Simulation summary

When the O jump along Si(0)-Si(2+)-O in SiO2/Si(001) interface model B (entry 31, Si-Si distance 2.34 Å, Si-O-Si angle 143°) at a strain of +4.0% is calculated with HSE06, the net energy change on hopping is 4.97 eV and the migration barrier is 5.47 eV. When Ga diffusion via the O-Y-O path around site 1 in SiO2/Si(110) interface model C (Y on a Si⁴⁺ site, Si-O-Si bond angles of 123° and 144°) is calculated with PET-MAD (a learned potential), the net energy change on hopping is 0.306 eV and the migration barrier is 0.379 eV. We ran PET-MAD (a learned potential) on P migration along Si³⁺–O–Sn (Sn substituting for Si³⁺) at the Si(001)/SiO2 interface (model B, across bridge 6, Si–O–Si angle 137°) and found that its net energy change on hopping is -0.429 eV and its migration barrier is 0.486 eV. When Si hopping along C(for Si³⁺)-O-Si⁴⁺ at a Si(001)/SiO2 interface, model B (across 1: Si-O-Si 123°) at +2.0% strain is calculated with PET-MAD (a learned potential), the net energy change on hopping is 1.96 eV and the migration barrier is 3.19 eV. We ran PET-MAD (a learned potential) on Ge hopping along Si¹⁺-NH(for O)-C(for Si²⁺) at a Si(110)/SiO2 interface, model A (across 10: Si-O-Si 139°) and found that its net energy change on hopping is -0.358 eV and its migration barrier is 1.19 eV. We ran HSE06 on lithium diffusing through the Si⁰-Si³⁺-O linkage in model H of the SiO2/Si(110) interface (entry 52, with Si-Si distance 2.31 Å and Si-O-Si bond angle 146°) and found that its net energy change on hopping is -1.21 eV and its migration barrier is 0.0881 eV. When the P diffusion hop via O-Ge-O, with Ge occupying the Si⁴⁺ site, at a +4.0%-strained SiO2/Si(001) interface (model A, around site 28, ∠Si-O-Si = 148° and 148°) is calculated with PET-MAD (a learned potential), the net energy change on hopping is 0.119 eV and the migration barrier is 1.21 eV. When Si migration along the Si³⁺–O–Si⁴⁺ path at the Si(001)/SiO2 interface (model A, across-type path 28, Si–O–Si angle 167°) is calculated with PET-MAD (a learned potential), the net energy change on hopping is -0.125 eV and the migration barrier is 0.491 eV. When Ga diffusion along the Si³⁺-Si³⁺-O path at the Si(001)/SiO2 interface (model B, entry 1, Si-Si bond length 2.26 Å, Si-O-Si bond angle 123°) is calculated with HSE06 (VASP, on relaxed structures, force limit: 0.02, mesh: 4), the net energy change on hopping is 1.30 eV and the migration barrier is 1.32 eV. When B hopping along C(for Si²⁺)-N(for O)-C(for Si⁴⁺) at a Si(001)/SiO2 interface, model A (across 21: Si-O-Si 148°) is calculated with PET-MAD (a learned potential), the net energy change on hopping is 0.621 eV and the migration barrier is 3.10 eV. When B hopping along Si⁰-Si³⁺-NH(for O) at a Si(110)/SiO2 interface, model E (entry 1: Si-Si 2.34 Å, Si-O-Si 115°) at -3.0% strain with charge +1 is calculated with PET-MAD (a learned potential), the net energy change on hopping is -0.545 eV and the migration barrier is 0.853 eV. When Ga diffusion via the O-Sc-O path around site 1 in SiO2/Si(110) interface model C (Sc on a Si⁴⁺ site, Si-O-Si bond angles of 123° and 144°) is calculated with HSE06 (CP2K, on relaxed structures), the net energy change on hopping is 0.264 eV and the migration barrier is 0.412 eV.